First-principles data

r²SCAN predicts that the Ag_Cu-O_i pair in Cu (copper) (Fm-3m, No. 225) (108-site cell, d_pair = 4.03 Å, 1 host neighbor in common, CN(O–Cu) = 6) has a change in the relaxation volume on pairing of -0.2 Å³, a largest displacement of a host atom of 0.20 Å, a Bader charge of Ag of -0.17 e, a shortest Ag-Cu distance of 2.54 Å, a displacement of Ag off the lattice site of 0.03 Å and a Bader charge of O of -1.14 e.
PBEsol on r2SCAN geometries gives an interstitial Li solute atom in hydrogenated amorphous silicon carbonitride SiCN:H (21% H) (E_F = E_g/2 above the VBM) (remark: not checked against measurements; the glass is a bond-switching model; no lower charge was tried; the guest binds to a flaw of the glass in some cells) a most stable charge state of 1 e.
r2SCAN-D4//ωB97X-D3(BJ) gives the gas-phase dissociative ionization e⁻ + ReS → Re⁺ + S + 2 e⁻ (remark: not checked against measurements; a ground state's spin is unsure) a thermochemical threshold energy at 0 K of 11.88 eV.
transition-state theory on rev-vdW-DF2//r2SCAN+rVV10 predicts that the reaction O-H* + Hf(NMe2)4 → O-Hf(NMe2)3* + HNMe2 (Hf(NMe2)4 = tetrakis(dimethylamido)hafnium) at a full inhibitor layer of trimethoxy(propyl)silane (bound by Si(nPr)(OMe)3 + H* → SiC5H13O2* + CH4O; 2.8 per nm²), less one molecule per cell, on amorphous SiO2 with 4.1 OH/nm² (lateral cell area 1.45 nm², under 10 Pa of gas) (remark: not checked against measurements; one patch of a glass that a learned potential made; the slab has a lower form; with estimated vibrations) has a Arrhenius activation energy of the reaction from the adsorbed state (250 °C) of 0.02 eV, a log10 of the rate constant of the reaction from the adsorbed state in s⁻¹ (250 °C) of 10.7, a log10 of the reverse rate constant in s⁻¹ (250 °C) of 5.4, a Arrhenius activation energy of desorption of the gaseous product (250 °C) of 0.51 eV, a log10 of the rate constant of desorption of the gaseous product in s⁻¹ (250 °C) of 10.9 and a log10 of the reaction probability per collision (250 °C) of -2.2.